First-principles data

cubic Al [Fm$\bar{3}$m], free-standing (100) nanofilm (thickness 1.2 nm), 6 monolayers, 300 K, transport along [001] by DFT-r2SCAN (remark: not checked against measurements) → Sharvin conductance per unit width with E$_F$ shifted by -0.2 eV 20.6 G₀/nm, Sharvin conductance per unit width with E$_F$ shifted by -0.1 eV 21.7 G₀/nm, Sharvin conductance per unit width with E$_F$ shifted by +0.1 eV 22.2 G₀/nm, Sharvin conductance per unit width with E$_F$ shifted by +0.2 eV 22.8 G₀/nm
tetragonal NbAs [I4$_1$md], free-standing (001) nanofilm (thickness 1.18 nm), non-symmetric slab, 8 layers of atoms, niobium-terminated upper face decorated with ordered oxygen adatoms (8.3 nm⁻²), at 300 K, current parallel to the less resistive <100> axis in the film plane by DFT-r2SCAN (remark: not checked against measurements) → Sharvin conductance per unit width with E$_F$ shifted by -0.2 eV 5.74 G₀/nm, Sharvin conductance per unit width with E$_F$ shifted by -0.1 eV 5.21 G₀/nm, Sharvin conductance per unit width with E$_F$ shifted by +0.1 eV 3.71 G₀/nm, Sharvin conductance per unit width with E$_F$ shifted by +0.2 eV 3.79 G₀/nm